Crystal	System	Functional	Remark	Vibrational frequency in the harmonic approximation [cm^-1]
amorphous InGaZnO4 slab bearing 6.9 OH per square nanometer of surface	band of the scissor of SiH2 bonded to two O (one mode per cell) at the reacting site after the step O-H* + O-SiH3* → (O)2SiH2* + H2 (earlier: SiH3(NiPr2) binds at O-H and loses NiPr2 as HNiPr2), 1.2 nm² cell	rev-vdW-DF2	such values missed their lab check in r2SCAN+rVV10; one small patch, and a learned potential made the glass; the product may have lower forms	961